Computed values

At the PBEsol on HSE06 geometries level, Zr in an interstitial position (Zr_i) in diamond cubic silicon (space group Fd-3m, No. 227) (charge +1, spin 3/2, about Td symmetry, nucleus: Si with 4 Si at 2.35 to 2.36 Å, 5.96 Å from the atom with the most spin, mean of 12 alike) (remark: the isotropic part lacks core polarization) shows an isotropic ²⁹Si hyperfine parameter A_iso of -4.55 MHz and an anisotropic HF interaction constant b for ²⁹Si (defined by A∥ = a + 2b) of -0.34 MHz. At the r²SCAN on HSE06 geometries level, a Ti dopant on a Si site (Ti_Si) in 4H-silicon carbide (4H polytype, charge -1, spin 1/2, on the quasi-cubic site of Si, about C1 symmetry, nucleus: Si with 4 C at 1.84 to 1.90 Å, 3.18 Å from the atom with the most spin, the lower in isotropic coupling's size of 2 such) (remark: not fully relaxed; sensitive to the k-mesh; the isotropic part lacks core polarization) shows an isotropic ²⁹Si hyperfine parameter A_iso of -25.8 MHz and an anisotropic HF interaction constant b for ²⁹Si (defined by A∥ = a + 2b) of -1.14 MHz. At the PBEsol on HSE06 geometries level, the complex formed by a C dopant on a N site and O in an interstitial position (C_N–O_i) in β-silicon nitride (charge 0, spin 1/2, on the N site with 3 Si at a mean 1.74 Å, about Cs symmetry, nucleus: Si with 3 N at 1.72 to 1.73 Å and 1 C at 1.89 Å, 2.54 Å from the atom with the most spin, mean of 2 alike) (remark: the isotropic part lacks core polarization) shows an isotropic ²⁹Si hyperfine parameter A_iso of -105 MHz and an anisotropic HF interaction constant b for ²⁹Si (defined by A∥ = a + 2b) of -9.60 MHz.